Calculated properties

NaLaIn₂Cl₆ in R3 by HSE06 → volume per atom 32.8 Å3/atom
Ni₃AuCu₂Sn₂ in Amm2, +3% strain applied along the [001] axis by r2SCAN → unit-cell parameter a 4.247 angstrom, lattice constant b 5.573 angstrom, unit-cell edge length c 9.647 angstrom, theoretical density 10.73 g/cc, average nearest-neighbor distance 2.591 angstrom, shortest Cu–neighbor distance in the first coordination shell 2.494 angstrom
germanium oxide in Ama2 by optB88-vdW → theoretical energy gap 3.68 eV [expt.: GeO2 (rutile, P42/mnm): band gap = 4.68 eV]
CuGaSi₂O₆ in R3, -2% (0001) biaxial strain by r2SCAN → ΔE vs. the undeformed cell 12.71 meV atom⁻¹, average in-plane stress (tensile positive) -11.23 GPa